Calculated properties

- CaIn6Bi (Cmmm): r2SCAN meta-GGA convex hull distance ΔE_hull 108 meV/atom
- hexagonal EuAuP (P6₃/mmc, hexagonal): r2SCAN meta-GGA EFG V_zz (Au) 45.0 ×10²¹ V/m², η of the EFG at Au 0.00
- LiAgIrF6 (C2/c): r2SCAN meta-GGA η of the EFG at Li 0.68
- orthorhombic La₃Ir₂Ga₉ (Immm, orthorhombic): r2SCAN meta-GGA EFG V_zz (Ir) -9.46 ×10²¹ V/m², η of the EFG at Ir 0.38, absolute value of the nuclear quadrupole coupling constant of iridium 187 MHz, position of the highest-frequency peak in the iridium NQR spectrum 95.6 MHz
- LaO (I-43m): r2SCAN+rVV10 formation enthalpy -3.02 eV/atom
- rhombohedral Y₇BBr₁₂ (R3̄, rhombohedral): r2SCAN+rVV10 magnetization M 0.00 μ_B/atom
- CdAlCl4 (P-1): r2SCAN+rVV10 1D u_rms(Cd) at 298 K 0.201 Å, 1D u_rms(Al) at 298 K 0.161 Å, 1D u_rms(Cl) at 298 K 0.182 Å
- tri-alpha-PbO2-type zinc tantalate, Cl_{O} center, Wyckoff position 8d at (0.22, 0.46, 0.57), chemical potential limit that minimizes the defect formation energy: r2SCAN with HSE06 band edges (remark: further charges may be stable) defect formation enthalpy with the Fermi energy at midgap 0.50 eV
- orthorhombic LaAuInGa₂ (Imm2, orthorhombic), Mössbauer signal from 197Au nuclei: r2SCAN meta-GGA Au Mössbauer ΔE_Q -0.55 mm/s, EFG V_zz (Au) -4.99 ×10²¹ V/m², η of the EFG at Au 0.45
- monoclinic Rh₂Pt₈Sb (C2/m, monoclinic): r2SCAN meta-GGA η of the EFG at Rh 0.15
- amorphous Tm2O3 on monolayer WS2: r2SCAN with hybrid band edges (remark: a learned potential made the glass; this method failed its lab check; 4f levels left out) valence-band offset ΔE_v (barrier for holes) 0.54 eV
- HfO2 (Pca21), Cr on Hf's site, in the growth that favours it most: r2SCAN with HSE06 band edges formation energy E_f of the defect with charge +2 for a Fermi level at the top of the valence band -0.95 eV, formation energy E_f of the defect with charge +1 for a Fermi level at the top of the valence band -0.01 eV, formation energy E_f of the defect with charge 0 for a Fermi level at the top of the valence band 1.43 eV, formation energy E_f of the defect with charge -1 for a Fermi level at the top of the valence band 3.43 eV, formation energy E_f of the defect with charge -2 for a Fermi level at the top of the valence band 7.91 eV, formation energy E_f of the defect with charge -3 for a Fermi level at the top of the valence band 13.90 eV
- Ba2BiSbSe5 (Cmc21): r2SCAN+rVV10 absolute value of the nuclear quadrupole coupling constant of antimony 108 MHz, position of the highest-frequency peak in the antimony NQR spectrum 32.3 MHz
- hexagonal Hf₆MnGe₂ (P6̄2m, hexagonal): r2SCAN+SOC magnetocrystalline anisotropy coefficient -1.26 MJ/m³, magneto-crystalline anisotropy energy E_MCA -1.4 meV per magnetic atom
- orthorhombic Mo₅Cr (Cmmm, orthorhombic): r2SCAN+SOC magnetocrystalline anisotropy coefficient 0.075 MJ/m³, magneto-crystalline anisotropy energy E_MCA 0.043 meV per magnetic atom
- orthorhombic CaIrPd (Imma, orthorhombic): r2SCAN meta-GGA EFG V_zz (Ir) -15.0 ×10²¹ V/m², η of the EFG at Ir 0.38
- rhombohedral Ba₈Pt₃S (R3̄m, rhombohedral): r2SCAN+rVV10 ħω_p 1.93 eV, v_F,rms 3.26 ×10⁵ m/s, ρ·λ 44.6 ×10⁻¹⁶ Ω m², smallest intraband plasma frequency 1.93 eV, largest principal value of ω_p 1.94 eV, best-axis ρλ 43.2 ×10⁻¹⁶ Ω m²
- tetragonal MnNi₆Ge (P4/mmm, tetragonal): r2SCAN+SOC magnetocrystalline anisotropy coefficient -0.41 MJ/m³, magneto-crystalline anisotropy energy E_MCA -0.033 meV per magnetic atom
- orthorhombic K₂HgPo₂ (Ibam, orthorhombic): r2SCAN+rVV10 absolute value of the nuclear quadrupole coupling constant of mercury 17.5 MHz, position of the highest-frequency peak in the mercury NQR spectrum 9.87 MHz
- orthorhombic Ba₂LaAlS₅ (Cmc2₁, orthorhombic): r2SCAN+rVV10 1D u_rms(Ba) at 0 K 0.040 Å, 1D u_rms(La) at 0 K 0.037 Å, 1D u_rms(Al) at 0 K 0.054 Å, 1D u_rms(S) at 0 K 0.055 Å
- orthorhombic LaMn₂GeN (Cmcm, orthorhombic): r2SCAN+SOC Mn orbital moment for magnetization along the b axis 0.010 Bohr magnetons, local orbital moment on Mn for spin quantisation along the a axis 0.007 Bohr magnetons
- rhombohedral NiCoPd₂Te₆ (R3, rhombohedral): r2SCAN meta-GGA magnetic Curie temperature 101 K, magnetic transition temperature (MFA) 141 K, magnon band width 60 meV
- BaAg2GeSe2S2 (C2): r2SCAN+rVV10 square root of the a-axis mean-square displacement of Ag at 298 K 0.172 Å, u_rms(Ag) along b at 298 K 0.168 Å, r.m.s. amplitude of thermal vibration of Ag along the c-axis at T = 298 K 0.137 Å, square root of the a-axis mean-square displacement of Ba at 298 K 0.120 Å, u_rms(Ba) along b at 298 K 0.114 Å, r.m.s. amplitude of thermal vibration of Ba along the c-axis at T = 298 K 0.126 Å
- InGaN₂(010) [wurtzite (10-10)] on a Ba₃P₄(110) substrate: r2SCAN+rVV10 with HSE06 band edges barrier height for holes going from the film to the substrate -1.24 eV, barrier height for electrons going from the substrate to the film -0.71 eV